First-principles data

At the BEEF-vdW level, TiSeTe (space group P$\bar{3}$m1, #164) shows a density of states within about 0.2 eV of the Fermi level of 0.467 states/eV per atom.
According to r2SCAN meta-GGA, TiZrTa$_{2}$Ge$_{2}$ (space group I4mm, #107) has a density of states within about 0.2 eV of the Fermi level of 0.462 states/eV per atom.
According to r2SCAN+rVV10, CaPtMnSi$_{2}$ (space group I$\bar{4}$m2, #119) has a density of states within about 0.2 eV of the Fermi level of 0.397 states/eV per atom, a spin polarisation near the Fermi level of 30.45 % and a largest spin moment on one atom of 3.546 μB.
At the r2SCAN+SOC level, V$_{4}$Mo (space group R$\bar{3}$m, #166) (P = 12 GPa) shows a density of states within about 0.2 eV of the Fermi level of 1.273 states/eV per atom.